| crystal | symmetry | functional | remark | electron effective mass [m₀] |
|---|---|---|---|---|
| ordered Zn0.25Cd0.75O2 | No. 148 | PBEsol | doubtful | 1.45 |